Formula, Space group, Case, Method, Remark, Result
Ag2TeSe, Cm, electrons, r²SCAN with spin–orbit coupling, "The undoped crystal's own electrons and holes change the coefficient by 10 μV/K or more up to 10²¹ per cm³ at 300 K, up to 10²¹ at 600 K and up to 10²¹ at 900 K, and the second set's often at heavier doping and lower temperature too. Those values hang on the overlap, and on giving electrons and holes the same relaxation time. r2SCAN can close a real gap. HSE06 gives these bands no gap", "S (600 K, doping 1e+18 cm⁻³) -19 μV K⁻¹; S (600 K, doping 1e+19 cm⁻³) -19 μV K⁻¹; S (600 K, doping 1e+20 cm⁻³) -19 μV K⁻¹; S (600 K, doping 1e+21 cm⁻³) -22 μV K⁻¹"
Ag2Ga2Se3S, C2, -, HSE06 with spin–orbit coupling, -, undoped electrical conductivity over relaxation time at 900 K 0.00023 ×10¹⁸ per Ω m s